T′-phase CuLa2O4, (100) surface, 5.9 Å thick layer
functional: DFT (PBEsol)
work function: 4.33 eV

RhLi4H4 in I4/m, (001) surface, 6.0 Å thick layer
functional: revPBE
work function: 2.93 eV

MnP-type PdGe, (010) surface, 5.4 Å thick layer
functional: DFT (PBE)
work function: 4.20 eV

ReW2S6 in Cm, atomically thin sheet, 1-layer
functional: PBE+D3(BJ)
work function: 4.01 eV